Computed values

* monoclinic hafnium oxide in P2₁/c, interstitial Co, net spin 0 μB at charge -1 and 1 μB at charge -2: DFT (r2SCAN) (remark: a lower electronic state was found; one charge is never the lowest (negative U); one vibration describes it poorly; one charge would lose its carrier to a band; such values missed their lab check) Huang–Rhys factor in charge state -1, starting from the geometry of charge state -2 79, effective vibrational energy ħΩ of the charge -1 state along the -1/-2 configuration coordinate 40 meV, effective vibrational energy ħΩ of the charge -2 state along the -1/-2 configuration coordinate 26 meV
* alpha-quartz silica, interstitial Na, net spin 1 μB at charge 0 and 0 μB at charge -1, in a metastable form at charge 0: DFT (r2SCAN) (remark: one charge is never the lowest (negative U); one vibration describes it poorly; such values missed their lab check) Huang–Rhys factor in charge state 0, starting from the geometry of charge state -1 110, effective vibrational energy ħΩ of the charge 0 state along the 0/-1 configuration coordinate 22 meV, Huang–Rhys factor in charge state -1, starting from the geometry of charge state 0 70, effective vibrational energy ħΩ of the charge -1 state along the 0/-1 configuration coordinate 28 meV, spectral width of the emission at T = 0 K (h⁺ capture, initial q = -1) 0.57 eV
* beta-silicon nitride, Pt substitutional on Si, net spin 0 μB at charge -2 and 1 μB at charge -3: DFT (r2SCAN) (remark: the spin is unsure; one vibration describes it poorly; such values missed their lab check) Huang–Rhys factor in charge state -2, starting from the geometry of charge state -3 35, effective vibrational energy ħΩ of the charge -2 state along the -2/-3 configuration coordinate 27 meV, Huang–Rhys factor in charge state -3, starting from the geometry of charge state -2 28, effective vibrational energy ħΩ of the charge -3 state along the -2/-3 configuration coordinate 38 meV, emission linewidth at 0 K for electron capture by the -2 charge state 0.43 eV, spectral width of the emission at T = 0 K (h⁺ capture, initial q = -3) 0.43 eV
* monoclinic ZrO2 in P21/c, Te on O's site, on the O site with 4 Zr neighbours at a mean 2.21 Å, net spin 0 μB at charge +6 and 1 μB at charge +5: hybrid DFT (HSE06) (remark: it has rearranged away from the named sites; one charge is never the lowest (negative U); an unsure charge correction; one vibration describes it poorly; such values missed their lab check) Huang–Rhys factor in charge state +6, starting from the geometry of charge state +5 28, effective vibrational energy ħΩ of the charge +6 state along the +6/+5 configuration coordinate 58 meV, Huang–Rhys factor in charge state +5, starting from the geometry of charge state +6 54, effective vibrational energy ħΩ of the charge +5 state along the +6/+5 configuration coordinate 37 meV, emission linewidth at 0 K for electron capture by the +6 charge state 0.43 eV
* InGaZnO4 in P2/m, interstitial O, with its cations ordered, net spin 0 μB at charge +2 and 1 μB at charge +1: HISS (remark: one vibration describes it poorly; from an extrapolated curve; such values missed their lab check) Huang–Rhys factor in charge state +2, starting from the geometry of charge state +1 58, Huang–Rhys factor in charge state +1, starting from the geometry of charge state +2 160
* Si (silicon), Fe–H defect pair (Feᵢ–Hᵢ), net spin 2 μB at charge +1 and 3 μB at charge 0, in a metastable form at charge 0: DFT (r2SCAN) (remark: one vibration describes it poorly; from an extrapolated curve; such values missed their lab check) Huang–Rhys factor in charge state 0, starting from the geometry of charge state +1 8.4
* corundum (alumina), Br substitutional on O, net spin 0 μB at charge +1 and 1 μB at charge 0: DD-r2SCAN (remark: one charge is never the lowest (negative U); one vibration describes it poorly; from an extrapolated curve; such values missed their lab check) Huang–Rhys factor in charge state 0, starting from the geometry of charge state +1 74